Calculated properties

Q: What does HSEsol give for Mg3PAs [Pmm2] (+3% biaxial strain in the (010) plane, other dimensions held)?
A: The computed smallest direct gap is 1.797 eV.

Q: What does DFT (PBEsol) give for Cd3Be3SSe5 [P3m1]?
A: The computed smallest direct gap is 0.830 eV.

Q: What does PBE+D3(BJ) give for an ultrathin sheet of BAs?
A: The computed smallest direct gap is 0.754 eV.

Task: estimate the SCAN result for YAgS2O8 [Amm2].
Answer: computed smallest direct gap 3.247 eV

When CrSi2 (P6222) is measured, the smallest direct gap is 0.67 eV (optical absorption).
Task: estimate the hybrid DFT (HSE06) result for C40 CrSi2 [P6222].
Answer: computed smallest direct gap 1.457 eV

When AlSb (F-43m) is measured, the smallest direct gap is 2.22 eV (300 K, optical).
Q: What does hybrid DFT (HSE06) give for AlSb [F-43m]?
A: The computed smallest direct gap is 2.317 eV.

Task: estimate the DFT (PBEsol) result for CsTlClF2 [Imm2].
Answer: computed smallest direct gap 2.746 eV

Task: estimate the r2SCAN+rVV10 result for MoSSe [P63mc].
Answer: computed smallest direct gap 1.705 eV

Task: estimate the PBE0 result for Ca2BiTaO6 (calcium bismuth tantalum oxide) [I4/m].
Answer: computed smallest direct gap 4.225 eV

Q: What does HSE06@PBE give for Ga3Al4PAs6 [Cm] (-2% biaxial strain in the (100) plane)?
A: The computed smallest direct gap is 2.056 eV.

Experimentally, SnO2 (rutile, P42/mnm) has a band gap of 3.5 eV.
Task: estimate the DFT (PBE) result for SnO2 (tin oxide) [P6222].
Answer: computed smallest direct gap 1.738 eV

Task: estimate the DFT (PBEsol) result for an ultrathin sheet of BiSbSTe2.
Answer: computed smallest direct gap 0.940 eV

Task: estimate the HSEsol result for CuAu-I GaAlAs2.
Answer: computed smallest direct gap 2.015 eV

Task: estimate the PBE0 result for rock-salt MgS [Fm-3m].
Answer: computed smallest direct gap 5.430 eV

Q: What does HSE06@PBE give for GeSi3O8 [C2] (+0.5% biaxial strain in the (001) plane)?
A: The computed smallest direct gap is 6.562 eV.

Q: What does DFT (PBE) give for InAlPSb [P-4m2] (-3% uniaxial strain along [100], other dimensions held) (remark: doubtful: the gap is so narrow that the bands may be crossed or inverted)?
A: The computed smallest direct gap is 0.046 eV.